DFT results

Crystal & Symmetry & System & Method & Remark & Result & measured \\
\hline
tetragonal Cs2SiCl5I & I4mm & - & N12 & - & volume per atom 33.9 Å³ per atom & - \\
monoclinic NiP2 & - & +3% biaxial strain in the (010) plane & HSE06 & doubtful: the k-points may have missed a band edge, or a crossing of bands & calculated minimum direct energy gap 1.456 eV & unstrained NiP2 (monoclinic, C2/c): band gap 0.5 eV (polycrystal, thermal gap, extrapolated to 0 K, resistivity versus temperature) \\